Computed values

Crystal, Symmetry, Case, Method, Remark, Isotropic hyperfine coupling constant of ¹⁷⁷Hf [MHz], ¹⁷⁷Hf dipolar HFC A_dip (A∥ = A_iso + 2A_dip) [MHz]
monoclinic HfO2, P21/c, "W on Hf's site next to Y on Hf's site, charge 0, spin 1/2, about C1 symmetry, nucleus: Hf with 7 O at 2.04 to 2.33 Å, 3.42 Å from the atom with the most spin", DD-PBE0 on HSE06 geometries, hardly checked against measurements for such a metal; the isotropic part lacks core polarization, 7.38, 0.79